Calculated properties

SbAsSe3 (001) (space group #62) / r2SCAN+rVV10 / IP 5.39 eV
K2TeS3 (space group #14) / HSE06 / theoretical Eg (direct) 3.36 eV
Y2CrO6 (space group #121) / HSE06 / HSE06 integrated intensity of the strongest infrared band 2909 km/mol per formula unit / volume-normalised total infrared band strength at the HSE06 level 69.18 km/mol per Å³ / HSE06 IR intensity ratio I_max/ΣI 35 % / highest Γ-point phonon frequency without LO–TO splitting (HSE06) 1003 cm^-1
SrBiO2Cl (space group #63) / HSE06 with spin-orbit coupling / signed inversion gap at the HSE06 level (positive if normal, negative if inverted) 4.82 eV / HSE06 band gap including spin–orbit coupling 4.20 eV / HSE06 topologically non-trivial gap 0.00 eV
ZrSnGe (space group Cmcm) / the Boltzmann equation for a metal (on r2SCAN's electron-phonon coupling, with PBEsol's spin-orbit correction) / electronic mean free path ℓ at T = 300 K from r²SCAN, with any spin–orbit coupling correction included 7.5 nm / ρph(300 K) from r2SCAN with any SOC correction 36.09 μΩ·cm / line resistivity at 8 nm linewidth and 300 K (square cross-section, r2SCAN with any spin-orbit coupling correction) 49.8 μΩ·cm / r2SCAN Drude scattering time τ of electrons at 300 K, including any SOC correction 11.8 fs / resistivity anisotropy ρ_max/ρ_min 3.39 / smallest principal value of the phonon-limited resistivity tensor at 300 K 26.88 μΩ·cm
LiMg2GaSe4 (space group #31), temperature: 900, bands: hse06, carriers: holes, doping: 19 / AMSET without the carriers' screening of phonons (r2SCAN's bands fitted to HSE06's, with spin-orbit coupling) / μh (AMSET, 900 K) 2 cm²/Vs / AMSET-calculated p-type mobility at 900 K along the axis with the second-highest mobility 2 cm²/Vs / POP share of the total hole scattering rate at 900 K (pure crystal) 93 % / Fröhlich scattering rate for holes in the pristine material at 900 K 449.2 per ps / μh (p = 10¹⁹ cm⁻³, 900 K, AMSET) 2 cm²/Vs / AMSET-predicted p-type electrical conductivity at a carrier density of 10¹⁹ cm⁻³ and T = 900 K 3 S/cm
NaZnSb (space group #129) / r2SCAN / enthalpy of formation -0.41 eV per atom
Fe2GeO5 (space group #2) / Boltzmann equation in r2SCAN+U (remark: without scattering by spins) / r2SCAN+U anisotropy ratio (max/min) of the lattice thermal conductivity at 300 K 1.38 / lowest directional κL at 300 K (r²SCAN+U) 7.20 W/m·K / average lattice thermal conductivity at 300 K from the Boltzmann transport equation with r2SCAN+U 8.30 W/m·K
NiGeO3 (space group #148) / r2SCAN / shear modulus G 105 GPa / modulus of elasticity 271 GPa
Lu4Hf3O12 (space group P-1) / HSE06 / theoretical Eg (direct) 6.14 eV
Zr6ZnBi2 (space group P-62m) / r2SCAN, intrinsic part, bands filled at 300 K / σSH (r2SCAN, spin ∥ spin current) 17 ħ/e S/cm / spin Hall conductivity (r2SCAN) -53 ħ/e S/cm
Li2MnSnSe4 (space group #82) / r2SCAN, with HSE06's ε∞ / maximum electromechanical coupling coefficient k_t² 0.4 % / g33,max 49.9 mV m/N / maximum energy harvesting figure of merit e31,f²/ε 0.2 GPa / maximum thickness-shear electromechanical coupling coefficient k² 1.0 %
Ag3Ga3SiSe8 (space group #81), temperature: 300 / Boltzmann equation in the hybrid HSE06 / average lattice thermal conductivity at 300 K from the Boltzmann transport equation (HSE06) 1.14 W/m·K / HSE06-BTE phonon thermal conductivity at 300 K, minimised over all directions 1.03 W/m·K / κL,max/κL,min at 300 K (HSE06, BTE) 1.16 / average phonon linewidth as a percentage of frequency at 300 K from a BTE calculation at the HSE06 level 3.63 % / relative weight of the Wigner coherence term in κ_lat at 300 K (BTE with the HSE06 hybrid functional) 11.02 %
MgAuZn (space group #62) / r2SCAN / density 9.01 g/cm³ / ΔE vs. competing phases -9 meV/atom / cohesion energy 2.62 eV per atom / DOS at EF 0.33 per eV per atom
Sc6MgRu5 (space group #71) / r2SCAN with the coupling to phonons / γ (r2SCAN, with SOC correction if any) 20.60 mJ/(mol K²)
CaVO2 (space group #166), temperature: 300, mass of: Ca, mass: 137.0 / Boltzmann equation in r2SCAN+U, with Ca's mass set to 137 / average frequency-normalised phonon broadening at 300 K from Boltzmann transport in r2SCAN+U with a modified mass for one element 1.18 % / fraction of κL due to wave-like tunneling at 300 K from the r2SCAN+U Boltzmann transport equation with one element's atomic mass altered 0.59 % / four-phonon scattering fraction for heat-carrying phonons at 300 K (BTE, r2SCAN+U, one element's mass changed) 5.0 % / κ-weighted median phonon MFP at 300 K with mass substitution on one element (Boltzmann transport, r2SCAN with Hubbard U) 63.3 nm
FeB-type ZrGe / isotropic Eliashberg theory in r2SCAN / superconducting critical temperature Tc from the isotropic Eliashberg equations 0.0 K
Nb2O4F (space group #14) / r2SCANh / theoretical electronic band gap 1.69 eV
SrBi2Nb2O9 (space group I4/mmm) / r2SCAN with the gap of HSE06, with independent particles / film extinction coefficient at 532 nm 0.00 / film refractive index at 532 nm 2.41
HoFe2Al (space group #166) / r2SCAN (remark: 4f levels left out) / theoretical electronic band gap 0.00 eV
Ca2Cu2Ga (space group #71), pair: Cu Ga / a learned potential / minimum ΔE_swap for one atom pair (MLIP energies and geometries, no DFT relaxation) 0.42 eV / energy above the parent crystal of the most favorable other chemical ordering, from a machine-learning interatomic potential in cells optimized by it and not by DFT (smallest cells, or any if clearly below the parent) 37 meV/atom
ZrMoGe (101) (space group #62) / r2SCAN / surface energy σ 2.13 J/m2
Cd4BeTe5 (space group I-4) / strained cells' levels (r2SCAN, without spin-orbit coupling) / electron deformation potential 5.5 eV
A15 V3Ir (space group #223) / derived from Eliashberg theory (on r2SCAN's linear response, with PBEsol's spin-orbit correction) / defect-free depairing current density jdp 0.00 MA/cm²